DFT results

MACE-MPA-0 (machine-learned potential) run on IrAl2 [#123], +1% uniaxial deformation along [110] finished: energy relative to the unstrained structure = 0.634 meV/atom, uniaxial stress σ (positive in tension) = 1.184 GPa